{"compound": "amorphous In-Ga mixed oxide with a molar In-to-Ga ratio of 1:5", "system": "In atom (bonded to 5 O; to 4 O without the defect; 3.83 Å from the defect) at interstitial H (charge -1; as H on metal; nearest metals Ga at 1.5 Å, In at 2.5 Å, Ga at 2.8 Å, Ga at 2.9 Å and Ga at 3.2 Å)", "method": "LAK on r2SCAN geometries", "remark": "such values missed their lab check, which had only other elements; a learned potential made the glass; usually not the lowest form at this charge", "C_Q(¹¹⁵In) [MHz]": -187}
{"compound": "HfZrO4", "space_group": "Pc", "system": "Au on Hf's site, polar orthorhombic phase, Hf and Zr in alternate (001) planes, charge 0, spin 1/2, about C1 symmetry, nucleus: Zr with 7 O at 2.02 to 2.26 Å, 2.13 Å from the atom with the most spin", "method": "r2SCAN on HSE06 geometries", "remark": "hardly checked against measurements for such a metal; the isotropic part is numerically unsure by about 3 MHz; the isotropic part lacks core polarization; in a test radical the isotropic part was over 25% off the all-electron value", "a_iso(⁹¹Zr) [MHz]": 6.46}
{"compound": "porous organosilicate glass (SiCOH) with a CH3:Si ratio of 2:3 (Si27C18O45H54 model)", "system": "reaction Si-CH3 + H2S → Si-SH + CH4 of one molecule with one Si-CH3 bond, at one 1.84 Å bond picked as typical, with the attacked Si bonded to O at 1.62, O at 1.62, O at 1.64 and C at 1.84 Å, and the leaving C to H at 1.09, H at 1.09, H at 1.09 and Si at 1.84 Å at angles of 111°, 111° and 111° to the bond", "method": "PBE0-D3(BJ) on r2SCAN+rVV10 geometries", "remark": "not checked against measurements; the glass is a bond-switching model", "pre-reaction complex (PRC) formation energy from the free gas molecule and the empty glass host [eV]": -0.36}
{"compound": "amorphous Ga-Zn mixed oxide with a molar Ga-to-Zn ratio of 5:1", "system": "Ga atom (bonded to 5 O at 1.90 to 1.93 Å), defect-free, quenched sample 5", "method": "LAK on r2SCAN geometries", "remark": "such values missed their lab check; a learned potential made the glass", "C_Q (e²qQ/h) of ⁷¹Ga [MHz]": -14.8}
{"compound": "amorphous Ga-Zn oxide (Ga:Zn = 1:5)", "system": "O atom (of a hydroxyl; neighbours Zn at 2.01 Å (which has 4 O), Zn at 2.03 Å (4 O), Zn at 2.07 Å (4 O); H at 0.968 Å; 0.97 Å from the defect) at interstitial H (charge +1; as a hydroxyl; nearest metals Zn at 2.3 Å, Zn at 2.5 Å, Zn at 2.5 Å, Zn at 2.6 Å and Zn at 2.7 Å), 1 eV broadening, energy scale calibrated to ZnO's measured peak", "method": "r2SCAN with a full core hole", "remark": "such values missed their lab check; a learned potential made the glass", "X-ray absorption onset E_onset at the O K edge (0.25 Mb criterion) [eV]": 533.80, "E_centroid (O K-edge XAS, 528–548 eV) [eV]": 539.48, "oxygen K-edge absorption peak energy (1st of 3 peaks) [eV]": 536.1, "energy of the 2nd of 3 peaks in the O K-edge XANES [eV]": 537.7, "hν at O K-edge XAS peak 3 of 3 [eV]": 539.7}
{"compound": "non-crystalline InGaZnO4 formed by cooling at 270 kelvin per picosecond", "system": "O atom (bonded to 1 In and 2 Ga; 2.65 Å from the defect) at interstitial H (charge +1; as a hydroxyl; nearest metals Zn at 2.3 Å, Zn at 2.5 Å, Ga at 2.7 Å, Ga at 3.0 Å and In at 3.0 Å)", "method": "HSE06 on r2SCAN geometries", "remark": "such values missed their lab check; a learned potential made the glass", "C_Q (e²qQ/h) of ¹⁷O [MHz]": 4.64}
{"compound": "vapor-phase conversion of ReF6 to Re(CH3N(CH3)NH)F5 by protonolysis with (CH3)2NNH2 (byproduct HF)", "method": "transition-state theory with Eckart tunneling on r2SCAN-D4//ωB97X-D3(BJ)", "remark": "the same calculation in ωB97M-V missed its lab check on rates; overstated, as the saddle lies below the reactants; strong spin-orbit coupling is left out", "log₁₀[k∞(100 °C)/(cm³ molec⁻¹ s⁻¹)]": -13.0, "log₁₀[k∞(200 °C)/(cm³ molec⁻¹ s⁻¹)]": -13.7, "log₁₀[k∞(300 °C)/(cm³ molec⁻¹ s⁻¹)]": -14.1, "log₁₀[k∞(400 °C)/(cm³ molec⁻¹ s⁻¹)]": -14.3}
{"compound": "IrF6 adsorbed on Ir(211) already carrying 3.7 Si adatoms per square nanometre", "system": "1.09 nm² cell", "method": "optB88-vdW//rev-vdW-DF2", "remark": "the same calculation in rev-vdW-DF2 missed its lab check on clean surfaces; it may split as it lands", "E_ads (negative if bound) [eV]": -4.22}
{"compound": "wurtzite Al0.67Sc0.33N carrying Zn on the cation sublattice at 8.33% site occupancy and O on the anion sublattice at 8.33% site occupancy", "system": "stress-free, one quasi-random Al28Sc16Zn4N44O4 cell, lowest unconstrained path found for polarization reversal in 48 formula units", "method": "r2SCAN", "remark": "not checked against measurements", "energy barrier to polarisation reversal, ΔEb [meV per formula unit]": 60.1}
{"compound": "reaction Ni(Me-amd)2(g) + 3 chd(g) → Ni(s) + 3 C6H6(g) + 2 C2H4(g) + 4 HCN(g) + 6 H2(g)", "system": "Me-amd: N,N'-dimethylacetamidinate, chd: 1,3-cyclohexadiene", "method": "r2SCAN+rVV10//rev-vdW-DF2", "remark": "this method missed its lab check, putting depositions too far uphill", "ΔE_elec of reaction [eV]": 7.49, "ΔrG at 200 °C, pi = 1 bar for every gas [eV]": -1.29, "ΔrG at 300 °C, pi = 1 bar for every gas [eV]": -2.77, "ΔrG at 400 °C, pi = 1 bar for every gas [eV]": -4.26}
{"compound": "hydroxylated HfO2 (monoclinic) (-111), 2.3 terminal + 2.3 bridging OH/nm^2", "system": "reaction O-H* + FeCp2 → O-Fe(C5H5)* + CpH (first ligand exchange), 1.31 nm² cell", "method": "transition-state theory on rev-vdW-DF2//r2SCAN+rVV10", "remark": "r2SCAN+rVV10 missed its lab check on barriers; a spin crossing wasn't calculated; its electronic state is in doubt; the path was followed in a higher electronic state", "lg(k/s⁻¹), adsorbed state → TS, at 100 °C": -17.3, "lg(k/s⁻¹), adsorbed state → TS, at 200 °C": -10.8, "lg(k/s⁻¹), adsorbed state → TS, at 300 °C": -6.5, "lg(k/s⁻¹), adsorbed state → TS, at 400 °C": -3.6}
{"compound": "ligand redistribution Ti(CH3)Cl3(g) + Al(C2H5)3(g) → Ti(C2H5)(CH3)Cl2(g) + Al(C2H5)2Cl(g)", "method": "ωB97M-V on a saddle from the learned potential OrbMol-v2", "remark": "not checked against measurements; DFT didn't confirm this saddle", "electronic energy of the transition state for step 2 of 2 on the singlet pathway relative to the separated reactants [kJ mol⁻¹]": -29.4}
{"compound": "bare (0001) face of hexagonal-phase La2O3", "system": "etch step *La + *OH + HBr(g) → *La-Br + H2O(g) (HBr turning OH into H2O; once the site has reacted with 1 HBr), 1.20 nm² cell", "method": "RPBE//r2SCAN+rVV10", "remark": "not checked against measurements", "reaction energy from separated reactants to separated products [eV]": -0.57}
{"compound": "am-SiO2 with 4.1 F per nm² of surface", "system": "ligand transfer F* + Al(C2H5)3 → C2H5* + AlF(C2H5)2, which hands C2H5 to a top Si atom (originally bonded to 3 O and 1 F), 1.45 nm² cell", "method": "ωB97M-V//r2SCAN+rVV10", "remark": "not checked against measurements; one patch of a glass that a learned potential made; the surface is metastable, as it has a lower form", "energy of the most strongly bound state found relative to the separated reactants [eV]": -1.91, "reaction energy from the most strongly bound state found to the separated products [eV]": 1.09}
{"compound": "aqueous conversion of [La(C6H4O2)2(H2O)5]⁻ (distorted capped square antiprismatic, singlet, ligand bound by 4 phenolic O) to [La(C6H4O2)2(H2O)5]⁻ (dodecahedral, singlet, ligand bound by 3 phenolic O)", "system": "ligand, in any protonation state: catecholate", "method": "ωB97M-V/SMD//B3LYP-D4 with no outer waters", "remark": "not checked against measurements", "Gibbs energy change under standard-state conditions at 25 °C [kJ mol⁻¹]": 11.2}
{"compound": "surface reaction SiH2Cl2* → SiH2Cl* + Cl* on CsCl-type RuSi (110), Ru/Si-terminated, carrying 12.3 O per nm² beforehand", "system": "0.97 nm² cell", "method": "harmonic transition-state theory on r2SCAN+rVV10//rev-vdW-DF2", "remark": "the same calculation in rev-vdW-DF2 missed its lab check on clean surfaces' barriers; the surface itself rearranges; it may split as it lands; the layer has a lower arrangement that the search missed; the layer rearranges into a higher form than its reference, and a lower one may exist; the search may have missed a lower arrangement of the layer; may include a further rebuilding of the surface; only an estimate, as no saddle converged", "log10 of the forward rate constant in s⁻¹ at 200 °C": -8.1, "log10 of the forward rate constant in s⁻¹ at 300 °C": -4.6, "log10 of the forward rate constant in s⁻¹ at 400 °C": -2.1}
{"compound": "Ruddlesden-Popper Sr5Ti4O13 with 1 Sr replaced by Ca per 2 formula units", "system": "stress-free, space group P1, the ideal Ruddlesden-Popper cell's axes a ≤ b", "method": "PBEsol", "remark": "not checked against measurements; the cell is polar, so this may be a frozen ferroelectric's response; includes local shifts around the defects", "ionic contribution to the polarization based on formal charges [μC cm⁻²]": 3.3}
{"compound": "decomposition of surface-bound RhCl(CO)2 to surface-bound Rh(CO)2 and Cl on Rh(211) already carrying 5.6 Cl adatoms per nm²", "system": "1.07 nm² cell", "method": "optB88-vdW//rev-vdW-DF2", "remark": "the same calculation in rev-vdW-DF2 missed its lab check on clean surfaces' barriers; the layer rearranges into a higher form than its reference, and a lower one may exist; no saddle, and the path may rise further", "activation energy along the proposed path, from the adsorbed reactant [eV]": 0.28}
{"compound": "InAs(110) (bare)", "system": "band of the rock of CH3 bonded to Si (mixed with the antisymmetric Si-C stretch of CH3 bonded to Si; the 3rd highest in wavenumber of 3 such; 2 modes per cell) at the reacting site after the step SiMe3(NMe2) → SiMe3* + NMe2*, 1.6 nm² cell", "method": "PBEsol", "remark": "the product may have lower forms", "mean harmonic wavenumber weighted by IR intensity [cm^-1]": 673}
{"compound": "reactant complex of the gas-phase abstraction Cu(Me-amd) + O → Cu(CH3NC(CH3)NCH2) + OH", "system": "triplet; Me-amd: N,N'-dimethylacetamidinate", "method": "PW6B95-D3(BJ)//ωB97X-D3(BJ)", "remark": "not checked against measurements", "relative enthalpy ΔH at 298 K (isolated reactants taken as zero) [kJ mol⁻¹]": -256.1}
{"compound": "(0001) face of bare titanium", "system": "ordered monolayer of the amine C10H6F17N (R-NH2 → RNH2*, R = 1H,1H,2H,2H-perfluorodecyl), 3.37 molecules per nm², 1 per cell", "method": "rev-vdW-DF2", "remark": "this kind of calculation missed its lab check; r2SCAN+rVV10's magnetism here may be an artefact; without spin, though the layer may be magnetic", "monolayer thickness d between the uppermost atoms of the uncoated substrate and of the molecules, neglecting H [Å]": 14.3}
{"compound": "decomposition of surface-bound HCOOH to surface-bound CHOH and O on Mo(110) with 3.6 coadsorbed PF3 per nm²", "system": "1.12 nm² cell", "method": "harmonic transition-state theory on optB88-vdW//rev-vdW-DF2", "remark": "the same calculation in rev-vdW-DF2 missed its lab check on clean surfaces' barriers", "log10 of the forward rate constant in s⁻¹ at 200 °C": 9.9, "log10 of the forward rate constant in s⁻¹ at 300 °C": 10.5, "log10 of the forward rate constant in s⁻¹ at 400 °C": 10.9, "log10 of the reverse rate coefficient in s⁻¹ per surface site at 300 °C, for unit coverages of the reacting species": -1.2}
{"compound": "wet chemical oxidation of the Ge-Si bond in SiGe (cluster model GeH(OH)2-SiH3) by HO2⁻ in water", "system": "3 further explicit waters, etchant at 1 mol/L, multistep oxidation", "method": "ωB97M-V/C-PCM//B3LYP-D4", "remark": "this method missed its lab check; the change with temperature is unreliable; ωB97M-V's barriers for Ge and SiGe are far above those from measured etch rates", "decadic logarithm of the Eyring–Polanyi rate per bond in s⁻¹ at 80 °C with etchant at 1 mol dm⁻³": 5.4}
{"compound": "corundum (aluminum(III) oxide)", "system": "rhodium-on-aluminum substitution, charge +2, spin 1, about C1 symmetry, nucleus: Rh with 6 O at 1.84 to 1.98 Å, part of the defect and with the most spin", "method": "r2SCAN on HSE06 geometries", "spin density integrated over the atom's Voronoi cell [electrons]": 1.048}
{"compound": "GeSe (amorphous)", "system": "one N2 molecule", "method": "transition-state theory on rev-vdW-DF2 on r2SCAN+rVV10 geometries", "remark": "not checked against measurements; a learned potential made the glass; uncertain by an order of magnitude or more; a real film may be far more permeable; in some cells a lower path may be missing, or the top is approximate, as no saddle converged, or the barrier is only a lower bound for its path", "common logarithm of the infinite-dilution permeability in mol m⁻¹ s⁻¹ Pa⁻¹ at T = 25 °C (median of 5 supercells)": -39.3, "common logarithm of the infinite-dilution permeability in mol m⁻¹ s⁻¹ Pa⁻¹ at T = 200 °C (median of 5 supercells)": -30.3, "common logarithm of the infinite-dilution permeability in mol m⁻¹ s⁻¹ Pa⁻¹ at T = 400 °C (median of 5 supercells)": -25.7}
{"compound": "shorted capacitor of tetragonal (P4mm) BaTiO3 (001) on SrO-ended SrRuO3(001) and under TiN(001)", "system": "17 cation planes thick, ending in TiO2, cubic perovskite SrRuO3 and rock-salt TiN strained to fit the film, abrupt single-domain model, polarized away from the top interface", "method": "PBEsol with a finer k-mesh on r2SCAN+rVV10 geometries", "remark": "the same calculation in HSE06 missed its lab check; the top electrode is strained by up to 6.1%; sensitive to the k-mesh; sensitive to spin; a band edge is near the Fermi level in r2SCAN+rVV10, so carriers may spill into the film; electrons in the film probably pin an interface's barrier", "n-type SBH (polarization away from the interface) [eV]": 0.03, "electron injection barrier at the electrode to which the polarization points [eV]": 0.04, "Schottky barrier for holes ΦBp (P away from the contact) [eV]": 1.80, "hole barrier height for polarization directed toward the interface [eV]": 1.78}
{"compound": "diamond (carbon)", "system": "magnesium–vacancy pair, charge -2, spin 1, about D3d symmetry, nucleus: C with 4 C at 1.50 to 1.55 Å, 1.5 Å from the atom with the most spin, mean of 12 alike", "method": "r2SCAN on HSE06 geometries", "spin density integrated over the atom's Voronoi cell [electrons]": 0.004}
{"compound": "Ge(110), with one H on each top Ge atom", "system": "etch step (*Ge)(*GeH)2Ge(CH3) + HCl(g) → (*Ge)(*GeH)GeCl(CH3) + *GeH2 (HCl breaking the Ge-Ge chain bond), 1.36 nm² cell", "method": "RPBE//r2SCAN+rVV10", "remark": "not checked against measurements", "ΔE_ads prior to reaction (< 0 when bound) [eV]": 0.07, "energy of the product state with respect to the non-interacting reactants [eV]": 1.65, "ΔEr for the best of the sites examined (separated reactants to product) [eV]": 1.61}
{"compound": "gas-phase reaction Sc(OH)2Br + H2O → Sc(OH)3 + HBr", "method": "ωB97M-V//ωB97X-D3(BJ)", "remark": "this method missed its lab check on transition metals' reaction enthalpies; a structure keeps a stray imaginary mode", "molar reaction enthalpy ΔrH at T = 298 K [kJ mol⁻¹]": 50.0, "ΔGr at 1 bar and 100 °C [kJ mol⁻¹]": 51.6, "ΔGr at 1 bar and 200 °C [kJ mol⁻¹]": 51.8, "ΔGr at 1 bar and 300 °C [kJ mol⁻¹]": 51.8, "ΔGr at 1 bar and 400 °C [kJ mol⁻¹]": 51.6}
{"compound": "transition state for gas-phase oxidative addition of CH3CH2I to CuI to give Cu(C2H5)I2", "system": "triplet path", "method": "ωB97X-D3(BJ)", "C-I distance (breaking bond) [Å]": 2.28, "C-I Mayer bond order (breaking bond)": 0.73, "r(Cu–C) for the bond being formed [Å]": 4.34, "Mayer bond order of the incipient Cu···C bond": 0.13, "r(Cu–I) for the bond being formed [Å]": 2.48, "Mayer bond order of the incipient Cu···I bond": 0.88}
{"compound": "Si_Ru in a-Ru80P20", "system": "mean over sites", "method": "RPBE on r2SCAN geometries", "remark": "the same calculation in r2SCAN missed its lab check; a learned potential made the glass; sites were chosen for an easy hop of the host's atom", "activation energy offset from ruthenium self-diffusion by vacancy hopping (migration energy difference minus vacancy binding energy) [eV]": -0.46}
{"compound": "InAs (F-43m) with Pb replacing 3.12% of the In atoms (5.6×10²⁰ cm⁻³)", "system": "periodic array of neutral dopants, at the undoped r2SCAN+rVV10 lattice, no spin-orbit coupling", "method": "r2SCAN", "remark": "not checked against measurements; its carriers are neither clearly free nor bound", "atom-resolved magnetic moment M(Pb) [μ_B]": 0.01, "magnetic moment on the atoms neighboring Pb [μ_B]": 0.04}